Simulation summary

According to rev-vdW-DF2, the band of the symmetric Hf-Cl stretch of Cl bonded to Hf (one mode per cell) at the reacting site after the step Zn-O-H* + HfCl4 → Zn-O-HfCl3* + HCl (earlier: ZnMe2 binds at O-H and loses Me as CH4, then H2O replaces the grafted group's Me with OH, releasing CH4) on α-cristobalite SiO2(101) with 4.9 single silanols per nm² (1.6 nm² cell) (remark: not checked against measurements; the product may have lower forms; less sure, as it couples to atoms that were held) has an infrared intensity per cell for polarization perpendicular to the surface of 3.0 km/mol.